Calculated properties

hybrid DFT (HSE06) gives the (110) surface of CoAgCu (C2/m) (10.1 Å film) (remark: doubtful: the cells may be in different spin or electronic states, so their differences needn't come from the stated change) a magnetic moment per atom of 0.67 μB per atom.
DFT-LDA predicts that a (010) film of PtNi2 (about 11 Å thick, with Co for the outermost Ni) has a magnetic moment per atom of 0.77 μB per atom.
DFT (PBEsol) predicts that PbCl2-type europous chloride has a magnetic moment per atom of 2.33 μB per atom.
DFT-LDA gives L12 Ni3Fe (Pm-3m) a magnetic moment per atom of 1.16 μB per atom. As measured, it has a saturation moment per atom of 1.22 μB (single crystal, 300 K, atomically ordered, volume magnetization).
PBEsol+SOC gives a (010)-oriented surface of Co4Ni (#71) (3.5 Å thick film) a magnetic moment per atom of 1.58 μB per atom.
rMS-RPBEl predicts that the (110) surface of VRu3Si2 (P4/mmm) (8.2 Å film) has a magnetic moment per atom of 0.03 μB per atom.
HISS predicts that a (101)-oriented surface of alpha″-Fe8N (16.5 Å thick film) has a magnetic moment per atom of 2.56 μB per atom.
LDA+SOC predicts that the (100) surface of UPS (P4/nmm) (7.4 Å film) has a magnetic moment per atom of 0.39 μB per atom.